PBEsol ΔSCF on r2SCAN geometries run on monoclinic HfO2 (P21/c), Ba on Hf's site next to F on O's site, charge -3, on the O site with 3 Hf at 2.04 to 2.14 Å, atom: Ba with 8 O at 2.37 to 3.33 Å and 1 F at 2.51 Å, part of the defect (remark: such values missed their lab check, which had only other elements) finished: Ba 3d BE shift referenced to the barium-on-hafnium defect with charge -2 = 0.10 eV